We ran DFT (PBEsol) on orthorhombic Al8Cu3PtNiCo3 (space group Pmm2) and found that its D(E) averaged from about 0.4 eV below to about 0.4 eV above EF is 0.382 states/eV per atom, its near-EF spin polarization is 1.94 %, its maximum local spin moment is 0.481 μ_B and its formation energy referenced to the Pmm2 phases of Co3Pt2Cu3Al8 and Co3Ni2Cu3Al8 is -1.042 meV atom⁻¹.
When the (100) surface of tetragonal NiCuBaAs2 (space group I-4m2) (6.3 Å thin film) is calculated with DFT (PBE), the mean nearest-neighbour distance is 2.546 Å, the geometric slab thickness excluding atomic radii is 4.688 Å and the shortest interatomic contact is 2.292 Å.
When hexagonal Nb3CN2 (space group P-6m2) is calculated with DFT (PBE), the D(E) averaged from about 0.2 eV below to about 0.2 eV above EF is 0.415 states/eV per atom, the Hill-averaged shear modulus GH is 182.8 GPa, the VRH Young's modulus is 454.9 GPa, the c11 is 528.6 GPa, the c12 is 196.1 GPa and the c13 is 118.2 GPa.
We ran DFT-LDA on the (100) surface of MoP2 (space group Cmc21) (9.4 Å film) and found that its D(E) averaged from about 0.2 eV below to about 0.2 eV above EF is 0.575 states/eV per atom.
When defect chalcopyrite ZnGa2Se4 (space group I-4) is calculated with DFT (r2SCAN), the reciprocal of the direction-averaged inverse hole effective mass is 0.349 mₑ and the highest Γ-point phonon frequency of the simulation cell is 254.1 cm⁻¹.
When the (11-20) surface of trigonal NiCrTe2 (space group P-3m1) (8.0 Å thin film) is calculated with DFT (PBE), the net magnetic moment μ is 0.68 μB/atom.
When ilmenite-type TiMgO3 is calculated with DFT (PBE), the ΔHf is -2.95 eV/atom. Measurements on it find a formation enthalpy of -375.8 kcal/mol, or -3.259 eV/atom (geikielite).
We ran DFT-LDA on the (010) surface of In2Al2PAs3 (space group Cm) (8.2 Å film) and found that its mean nearest-neighbour distance is 2.431 Å, its geometric slab thickness excluding atomic radii is 7.008 Å and its shortest interatomic contact is 2.328 Å.
We ran rSCAN on monoclinic PdTa2S6 (space group C2/m) and found that its D(E) averaged from about 0.2 eV below to about 0.2 eV above EF is 0.099 states/eV per atom.
When zinc at the boron position in cubic boron nitride (1 in 27) is calculated with DFT (PBE) (remark: doubtful: the moment doesn't fit the electron count, so bands are partly filled on this k-mesh), the total magnetization of the cell is 0.778 μ_B and the maximum local spin moment is 0.108 μ_B.
We ran DFT (PBEsol) on the (110) surface of NiCu5 (space group P4/mmm) (7.1 Å film) and found that its γ_surf is 1.98 J/m^2.
We ran rVV10 on monoclinic SnGeSb4Se4Te4 (space group Cm) and found that its lattice constant a is 27.29 Å, its lattice constant b is 4.267 Å, its cell length c is 7.400 Å, its mass density is 5.822 g/cm3, its mean nearest-neighbour distance is 2.907 Å and its conventional-cell β is 95.12 deg.